DFT results

hexagonal Nb3CsSb5 [P6/mmm] was studied in r2SCAN+rVV10, where its bulk elastic modulus equals 35 GPa.

Within r2SCAN+rVV10, monoclinic CuRuNi2La8 [Pm] is found to have a bulk elastic modulus of 43 GPa.

Within r²SCAN, MgNiIn2 [Cmcm] is found to have a bulk elastic modulus of 77 GPa.

Within r2SCAN+U, orthorhombic VNi24Mg11O36 [Cmmm] is found to have a bulk elastic modulus of 197 GPa.

hexagonal RuCrP [P-62m] was studied in GGA-PBEsol, where its bulk elastic modulus equals 222 GPa.

Within r²SCAN, cubic Ti2Pr2O7 [Fd-3m] is found to have a bulk elastic modulus of 195 GPa.

Within r2SCAN+rVV10, monoclinic SnMg2SiN4 [Pc] is found to have a bulk elastic modulus of 159 GPa.

Within r2SCAN+rVV10, monoclinic SnGe2Si2 [C2] is found to have a bulk elastic modulus of 75 GPa.

Within r²SCAN, monoclinic La5O2NS4 [C2/m] is found to have a bulk elastic modulus of 82 GPa.

hexagonal NiBaP [P6_3/mmc] was studied in r²SCAN, where its bulk elastic modulus equals 74 GPa.

Within r²SCAN, Lu3Y3NiCuGe4 [P2/c] is found to have a bulk elastic modulus of 85 GPa.

monoclinic AlIn2As3 [Cc] was studied in r2SCAN+rVV10, where its bulk elastic modulus equals 66 GPa.